Crystal & System & Functional & Remark & Al-N bond length (min) [angstrom] & Distance from Al to its farthest bonded N neighbor [angstrom] & Al(surface)-C(adsorbate) bond distance [angstrom] \\
\hline
AlN(0001) surface with three F atoms per four surface Al atoms & surface Al atom (bonded to 3 N, and to C of the adsorbate; 1.7 Å below the adsorbate-free surface's top heavy atom; one of 2 alike) beside intact adsorbed AlMe3, coverage 1.00 per nm² & r2SCAN+rVV10 & the slab has an unscreened polarization field; a bond of the surface opens & 1.89 & 1.91 & 2.08 \\